Computed values

Q: What does r²SCAN on r²SCAN+rVV10 geometries give for the adsorbed product of the step N-H* + SiMe3Cl → N-SiMe2Cl* + CH4 on β-Si3N4(0001) with 6.0 NH2 and 6.0 NH per nm² (coverage 0.67 per nm²) (remark: the product may have lower forms)?
A: The vacuum level (VL) shift due to the adsorbate, referenced to the adsorbate-free surface is 0.38 eV.

Q: What does PBEsol on HSE06 geometries give for magnesium at the silicon position in 4H-carborundum (4H polytype, charge 0, spin 1, on the quasi-cubic site of Si, about Cs symmetry, nucleus: Si with 4 C at 1.86 to 1.90 Å, 1.86 Å from the atom with the most spin) (remark: the isotropic part lacks core polarization)?
A: The isotropic ²⁹Si hyperfine parameter A_iso is 8.64 MHz and the anisotropic ²⁹Si hyperfine constant b (A∥ = a + 2b) is 0.01 MHz.

Task: estimate the transition-state theory on rev-vdW-DF2//r²SCAN+rVV10 result for bis(ethylcyclopentadienyl)ruthenium adsorbed on a full inhibitor layer of acetylacetone (enol) (bound by Hacac + OH* → C5H7O2* + H2O; 3.0 per nm²) on hydroxylated monoclinic ZrO2(-111), with 4.5 bridging OH per nm² (1.33 nm² cell) (remark: not checked against measurements; with estimated vibrations).
Answer: log10[k_des,mol (s⁻¹)] at 150 °C 12.3

Q: What does HISS give for interstitial O in amorphous InGaZnO4 (cooled at 3 K/ps) (at a site where it rests at charge 0 as a peroxide ion, with O bonded to Ga at 1.98 Å, In at 2.39 Å, In at 2.48 Å, and O bonded to Zn at 2.09 Å, Zn at 2.12 Å, Ga at 2.13 Å) (remark: a learned potential made the glass; not checked against measurements, and a related check on crystals missed; a single hole may be bound too weakly; one site in one model; includes a lasting rearrangement of the glass)?
A: The correlation energy U is -1.07 eV.

Q: What does r²SCAN+rVV10 give for the ligand transfer F* + AlCl(CH3)2 → Cl* + AlF(CH3)2, which hands Cl to a top Sc atom (originally bonded to 5 F) on fivefold site of ScF3(100) (1.62 nm² cell)?
A: The length of the newly formed Cl-Sc bond in the product is 2.66 Å.

Task: estimate the DFT (r2SCAN) result for a Ga atom (bonded to 4 O; 3.99 Å from the defect) at an O vacancy (charge 0; the missing O was bonded to 2 Ga and 1 Zn; nearest metals Zn at 1.6 Å, Ga at 1.6 Å, Ga at 2.7 Å, Zn at 3.7 Å and Ga at 3.7 Å) in amorphous Ga-Zn-O with Ga:Zn = 1:1 (remark: such values missed their lab check; a learned potential made the glass).
Answer: ⁷¹Ga QCC (C_Q) 21.2 MHz and electric field gradient asymmetry parameter 0.52

Q: What does PBEsol on rescaled r²SCAN geometries give for a free-standing 1.9 nm thick (100) film of RuSi in Pm-3m (13 atomic layers, both faces Si-terminated, 300 K, current along [011]) (remark: not checked against measurements)?
A: The conductance per unit width in the ballistic limit (Fermi energy shifted by -0.2 eV) is 14.3 G₀/nm, the conductance per unit width in the ballistic limit (Fermi energy shifted by -0.1 eV) is 15.3 G₀/nm, the conductance per unit width in the ballistic limit (Fermi energy shifted by +0.1 eV) is 14.3 G₀/nm and the conductance per unit width in the ballistic limit (Fermi energy shifted by +0.2 eV) is 12.2 G₀/nm.

Q: What does DFT (LDA) give for lutetium and niobium co-doped o-HfO2 (Pbcn), dopant contents 3.12% Lu and 3.12% Nb of cation sites (stress-free, one quasi-random Hf30LuNbO64 cell) (remark: not checked against measurements)?
A: The energy referenced to the polar Pca21 structure is 120.7 meV per formula unit.